First-principles data

- hydrogenated amorphous silicon carbide (SiC:H) with 42% H (modelled as Si40C44H60), one HF molecule, at one cell's lowest site, centred 2.38 Å from the nearest atom of the undisturbed glass, closest contact H to C 1.79 Å, at rest: r²SCAN+rVV10 (remark: the glass is a bond-switching model) harmonic wavenumber ν̃ of the highest-frequency guest mode in a rigid glass matrix 3130 cm^-1, 2nd highest harmonic frequency of the guest (host atoms fixed) 770 cm^-1, harmonic wavenumber ν̃ of the 3rd highest guest mode in a rigid glass matrix 720 cm^-1, harmonic wavenumber ν̃ of the 4th highest guest mode in a rigid glass matrix 210 cm^-1, harmonic wavenumber ν̃ of the 5th highest guest mode in a rigid glass matrix 120 cm^-1, harmonic wavenumber ν̃ of the 6th highest guest mode in a rigid glass matrix 80 cm^-1
- clean Si(001)-2×1, reaction AsCl3(g) → AsCl2* + Cl* (dissociative adsorption; the two halves go to opposite ends of two neighbouring dimers) at whichever two nearby dimer atoms give the lowest path (bare Si and bare Si), 2.36 nm² cell: rev-vdW-DF2//r²SCAN+rVV10 (remark: not checked against measurements) reaction energy relative to the separated reactants, product at the best site found -3.03 eV
- In3AlAs4 (P-43m), Ge on In's site, an ordered alloy: r²SCAN+rVV10 Q_Bader(Ge), q = +1 0.56 e
- reduced-density amorphous InGaZnO4 (ρ = 4.75 g cm⁻³), O atom (bonded to 3 In and 1 Zn; 4.00 Å from the defect) at an O vacancy holding one H (charge +1; as H on metal; the missing O was bonded to 2 In and 1 Ga; nearest metals Ga at 1.7 Å, In at 2.0 Å, In at 2.4 Å, Ga at 3.3 Å and Zn at 3.8 Å): r2SCAN (remark: such values missed their lab check; a learned potential made the glass) C_Q(¹⁷O) 0.68 MHz, ηQ 0.57
- clean Mo(110) surface, Cl atom (in Cl4W; bonded to W, and to Mo of the surface; one of 2 alike) of the adsorbed product of the step WCl5 → WCl4* + Cl*, adsorption density 0.89 nm⁻²: r²SCAN ΔSCF on r²SCAN+rVV10 geometries (remark: not checked against measurements; the product may have lower forms) Cl 2p3/2 binding energy shift relative to Cl bonded to H in gas-phase HCl (work function of the adsorbate-free surface added) -3.72 eV, initial-state term of ΔEB(Cl 2p3/2) relative to Cl attached to H in HCl gas, after adding the work function Φ of the adsorbate-free surface 0.42 eV, final-state relaxation contribution to the Cl 2p3/2 chemical shift from chlorine bonded to hydrogen in the free HCl molecule, vacuum-referenced by adding the adsorbate-free surface's work function -4.14 eV
- β-Ga2O3 (C2/m), N on O's site, charge +2, at a 3-fold site of O, C1 symmetry: r2SCAN nitrogen–oxygen bond distance in the defect center 1.366 Å, net integrated spin magnetization 1 μ_B
- dissociative electron attachment to gas-phase AlOF2 yielding AlOF⁻ + F: ωB97M-V//ωB97X-D3(BJ) (remark: not checked against measurements) thermodynamic threshold (T = 0 K) 3.44 eV
- β-Si3N4(0001) with 6.0 × 10¹⁴ cm⁻² OH and 6.0 × 10¹⁴ cm⁻² NH, reaction O-H* + Hf(NMe2)4 → O-Hf(NMe2)3* + HNMe2 (Hf(NMe2)4 = tetrakis(dimethylamido)hafnium) at a full inhibitor layer of (dimethylamino)trimethylsilane (bound by SiMe3(NMe2) + H* → SiC3H9* + C2H7N; 2.0 per nm²), 1.50 nm² surface unit cell: HSE06-D3(BJ)//r²SCAN+rVV10 (remark: not checked against measurements; the slab has a lower form) reaction energy from the separated reactants to the adsorbed products 0.23 eV, overall energy change of reaction from isolated reactants to isolated products -0.10 eV
- ZrO2:Ce (Pca2₁, Ce on 12.5% of cation sites), all stresses relaxed to zero, one SQS model Zr28Ce4O64, homogeneous (not domain-wall) switching with polar and spacer layers swapped: r2SCAN (remark: the same calculation in r2SCAN+rVV10 missed its lab check; real films switch at far lower fields) intrinsic coercive field from the maximum slope of the switching path, forward 6.9 MV/cm, backward intrinsic coercive field (maximum-slope estimate from the switching path) 6.1 MV/cm
- SiH3SiHSiH3/MoSi2(10-11) (hexagonal phase, Si termination): rev-vdW-DF2 (remark: some starts fell apart, so it may be short-lived) Bader charge on the adsorbate (net) -0.14 e, work function shift on adsorption at 1 adsorbate per 1.07 nm² -0.29 eV, largest harmonic frequency of the adsorbed species 2152 cm^-1
- aqueous [NbOF3(H2O)2] complex, distorted octahedral, S = 0: B3LYP-D4/C-PCM with no outer waters maximum harmonic vibrational wavenumber 3832 cm^-1
- gas-phase dissociative ionization e⁻ + AuMe(C2H4) → Au(C2H4) + CH3⁺ + 2 e⁻: r²SCAN-D4//ωB97X-D3(BJ) (remark: not checked against measurements) thermodynamic threshold (T = 0 K) 13.35 eV